PBEsol on HSE06 geometries run on bilayer of a-HfO2 on top of a-InGaZnO4, mean line of the regular Zn atoms inside the amorphous InGaZnO4 in a stack (remark: one small model of the interface) finished: RMS deviation of per-atom initial-state Zn 2p shifts from their mean = 0.27 eV